Computed values

Ag1 Al1 S4 Si1 in C2 / HSE / theoretical energy gap 3.2 eV
C1 Se1 in Pnma, at 1 gigapascals / HSE06+D3 / atomic volume 27 Å³/atom
InCuO in Cmme, at 2.5 GPa / SCAN (remark: doubtful: the average over energy may be far from the value at the Fermi level itself, and can even change the other way) / electronic DOS in a window of about ±0.4 eV centered on the Fermi energy 0.206 states/eV per atom
WNi8 in I4/mmm / MACE-MPA-0 (machine-learned potential) (remark: without LO-TO splitting) / highest Γ-point phonon frequency 255 cm⁻¹
B3 MgTe, ε_[111] = -3%, uniaxial / GGA-PBEsol / median of the energy distribution of optical transitions 4.870 eV / E(ε) − E(0) 4.085 meV per atom / uniaxial stress (+ tensile, − compressive) -1.234 GPa
In2 Mg5 Pd1 in I4/mmm, (001)-plane biaxial strain: +1% / r²SCAN / atomic volume 20 Å³/atom
Ir5 Mo1 Ru1 Ta1 in Pmm2 / r²SCAN+rVV10 / electronic DOS in a window of about ±0.2 eV centered on the Fermi energy 0.437 states/eV per atom
Ga1 In1 P1 Sb1 in R3m, [11-20] axis strained by +3%, remaining dimensions unchanged / HSE / theoretical energy gap 0.0 eV
K1 O1 in Cmce, ε_[100] = +1.5%, uniaxial / r²SCAN / electron band mass 1.01 m_e
Ba1 Ca3 H4 Mg4 Sb4 in I4mm / r²SCAN / elastic constant C13 25.27 GPa / elastic constant C33 48.75 GPa / elastic constant C44 24.71 GPa / polycrystalline Poisson's ratio ν (Hill average) 0.241 / longitudinal sound speed in the polycrystalline material 4.254 km s⁻¹ / S-wave velocity of the polycrystalline material 2.485 km s⁻¹
S1 Ti2 Zr1 in Cmcm / r²SCAN+SOC / formation enthalpy -1.0 eV per atom
Hf1 O14 Y4 Zr3 in R-3m, (0001)-plane biaxial strain: -3% / r²SCAN / length of lattice vector a 7.186 angstrom / unit cell dimension c 18.60 angstrom / mass density 6.178 g/cc / mean distance to the closest neighbouring atom 2.097 angstrom / minimum first-shell distance around O 2.043 angstrom / d_max from O to its first coordination shell 2.301 angstrom